Simulation summary

Calculations on wz-Al0.75Sc0.25N with a cation-site Y concentration of 8.33% (no applied stress, one SQS realization with cell contents Al32Sc12Y4N48) with r2SCAN+rVV10 yield an average Bader charge per Al atom of 2.49 e, an average Bader charge per Y atom of 1.96 e, an average Bader charge per Sc atom of 1.88 e and an average Bader charge per N atom of -2.29 e.
With r2SCAN+rVV10, we obtain for wz-Al0.75Sc0.25N with Zr and compensating vacancies on 18.8% and 6.25% of the cation lattice sites, respectively (no applied stress, one SQS realization with cell contents Al24Sc12Zr9N48) an average Bader charge per Al atom of 2.49 e, an average Bader charge per Zr atom of 2.32 e, an average Bader charge per Sc atom of 1.89 e and an average Bader charge per N atom of -2.15 e.
Calculations on cubic rocksalt (B1) AlN with zinc and hafnium substituting 25% and 25% of the cations, respectively (no applied stress, one SQS realization with cell contents Al24Zn12Hf12N48) with r2SCAN+rVV10 yield an average Bader charge per Al atom of 2.52 e, an average Bader charge per Hf atom of 2.41 e, an average Bader charge per Zn atom of 1.17 e and an average Bader charge per N atom of -2.15 e.
Calculations on planar-constrained hexagonal h-Al0.75Sc0.25N with 4.17% of the cations replaced by Gd (no applied stress, one SQS realization with cell contents Al34Sc12Gd2N48) with r2SCAN+rVV10 yield an average Bader charge per Al atom of 2.51 e, an average Bader charge per Sc atom of 1.88 e, an average Bader charge per Gd atom of 1.86 e and an average Bader charge per N atom of -2.32 e.
With r2SCAN+rVV10, we obtain for aluminum- and niobium-codoped HfO2, space group Pbcn (No. 60), cation-site fractions 12.5% Al and 12.5% Nb (no applied stress, one SQS realization with cell contents Hf24Al4Nb4O64) an average Bader charge per Al atom of 2.60 e, an average Bader charge per Hf atom of 2.73 e, an average Bader charge per Nb atom of 2.89 e and an average Bader charge per O atom of -1.37 e.
Calculations on planar-constrained hexagonal h-AlN with 8.33% of the cations replaced by La (film constrained in plane to the (0001) net of the wurtzite phase, equibiaxial strain -2%, alloy modeled by one Al44La4N48 SQS) with r2SCAN+rVV10 yield an average Bader charge per Al atom of 2.50 e, an average Bader charge per La atom of 1.79 e and an average Bader charge per N atom of -2.44 e.
With r2SCAN+rVV10, we obtain for polar orthorhombic (Pca21) ZrO2 with Al on 6.25% of the cation sites and compensating vacancies on 1.56% of the O sites (on a (001) polar-phase template at 0% epitaxial strain, in its own energetically favored orientation, one Zr30Al2O63 quasirandom configuration) an average Bader charge per Al atom of 2.59 e, an average Bader charge per Zr atom of 2.69 e and an average Bader charge per O atom of -1.36 e.
Calculations on wurtzite Al0.67Sc0.33N with Ga on 16.7% of the cation sites (stress-free, one quasi-random Al24Sc16Ga8N48 cell) with r2SCAN+rVV10 yield an average Bader charge per Al atom of 2.49 e, an average Bader charge per Sc atom of 1.88 e, an average Bader charge per Ga atom of 1.64 e and an average Bader charge per N atom of -2.15 e.
Calculations on aluminum-substituted tetragonal ZrO2 (P42/nmc) with a cation doping level of 12.5%, a compensating vacancy concentration of 3.12% of O sites and sequential dopant filling of adjacent cation layers parallel to (010) of the ferroelectric phase (unstrained Zr28Al4O62 supercell) with r2SCAN+rVV10 yield an average Bader charge per Al atom of 2.58 e, an average Bader charge per Zr atom of 2.69 e and an average Bader charge per O atom of -1.38 e.
With r2SCAN+rVV10, we obtain for wurtzite-structure Al0.67Sc0.33N containing 8.33 at.% zinc and 8.33 at.% hafnium relative to total cations (no applied stress, one SQS realization with cell contents Al24Sc16Hf4Zn4N48) an average Bader charge per Al atom of 2.49 e, an average Bader charge per Sc atom of 1.88 e, an average Bader charge per Hf atom of 2.33 e, an average Bader charge per Zn atom of 1.08 e and an average Bader charge per N atom of -2.16 e.
With r2SCAN+rVV10, we obtain for wurtzite AlN with Lu on 33.3% of the cation sites (stress-free, one quasi-random Al32Lu16N48 cell) an average Bader charge per Al atom of 2.49 e, an average Bader charge per Lu atom of 1.92 e and an average Bader charge per N atom of -2.30 e.
With r2SCAN+rVV10, we obtain for B3-type Al0.83Sc0.17N with In at 4.17% cation-site occupancy (no applied stress, one SQS realization with cell contents Al38Sc8In2N48) an average Bader charge per Al atom of 2.49 e, an average Bader charge per Sc atom of 1.87 e, an average Bader charge per In atom of 1.49 e and an average Bader charge per N atom of -2.34 e.